DFT results

At the CCSD(T)//PBE0-D3(BJ) level, the gas-phase reaction AsH2(tBu) + HF → AsH2F + isobutane (remark: not checked against measurements; the barrier from the reactants' complex may be much higher) shows a single-step enthalpy barrier at 298 K from separated reactants of 242.7 kJ/mol.